First-principles data

r2SCAN meta-GGA predicts that MnNi2Pd6 (C2/m) has a stiffness coefficient c46 of -2.1 GPa.

r2SCAN meta-GGA predicts that La2CrRh3As4 (P-4m2, tetragonal) has a stiffness coefficient c11 of 182 GPa, a stiffness coefficient c12 of 86.2 GPa, a stiffness coefficient c13 of 97.1 GPa, a stiffness coefficient c33 of 182 GPa, a stiffness coefficient c44 of 62.9 GPa and a stiffness coefficient c66 of 45.4 GPa.